Simulation summary

[ωB97M-V/SMD//B3LYP-D4] the second intermediate in the aqueous cleavage of the Si-Si bond of SiH2(OH)-Si(SiH3)(GeH3)2 (a cluster model of SiGe) by HF2⁻, 3 further explicit waters, etchant at 1 mol/L, associative path; at this point: with the bond broken and a new group on the center: IAO net charge q(Si) of the central atom = 1.44 e, IAO charge on the leaving Si = -0.42 e, WBI of the newly formed Si–F bond = 0.61
[rev-vdW-DF2//r²SCAN+rVV10] amorphous SiO2 film surface with an areal OH density of 4.1/nm², reaction O-H* + Hf(MeCp)2Me2 → O-Hf(MeCp)2Me* + CH4 (Hf(MeCp)2Me2 = dimethylbis(methylcyclopentadienyl)hafnium) at a full inhibitor layer of acetic acid (bound by AcOH + OH* → C2H3O2* + H2O; 3.4 per nm²), less one molecule per cell,, simulation cell cross-section 1.45 nm² (remark: not checked against measurements; one patch of a glass that a learned potential made; the separated products may be too high; the slab has a lower form): reaction energy from the separated reactants to the separated products = -2.01 eV
[r²SCAN + T-matrix and Boltzmann transport] bixbyite indium oxide, substitutional Se impurity at the O site (Se_{O}), charge q = 0, n_def = 1×10²⁰ cm⁻³ (remark: this method missed its lab check): lattice thermal conductivity κ_L at 300 K in the mass-only approximation for defect scattering = 13.0 W/(m·K), κ_lat at 300 K with the defect modeled as a pure force-constant perturbation = 11.4 W/(m·K)
[LAK on r²SCAN geometries] amorphous In-Ga-Zn oxide (In:Ga:Zn = 1:1:2), O atom (bonded to 1 In and 3 Zn; 2.58 Å from the defect) at an O vacancy holding one H (charge -1; as H on metal; the missing O was bonded to 2 In and 2 Zn; nearest metals Zn at 1.6 Å, In at 1.9 Å, Zn at 2.3 Å, In at 2.8 Å and Zn at 3.5 Å) (remark: such values missed their lab check; a learned potential made the glass; metals trap two of the electrons, and in HSE06 such forms are almost never as stable as charge +1; the sign means little, as η is near 1): C_Q(¹⁷O) = -1.72 MHz